model 2 of SiO<sub>2</sub> on polar 4H-SiC surfaces, C atom (bonded to 3 Si at 1.84 to 1.85 Å; 0.0 Å from the defect's centre; 1.0 Å into the 4H-SiC from the interface at the C face (000-1) of 4H-SiC) at a C dangling bond (backed by three Si) (charge 0; spin moment 1 μB; 1.0 Å into the 4H-SiC from the interface at the C face (000-1) of 4H-SiC) in a stack by HSE06 (remark: one small model of the interface) → C IAO charge (ground state) -0.84 e